Calculated properties

GGA-PBE predicts that BaMgGe (Pnma, No. 62) has a net moment of 0.0 μB per atom.

r2SCAN meta-GGA predicts that TiCoB (Pnma) has a net moment of 0.0 μB per atom.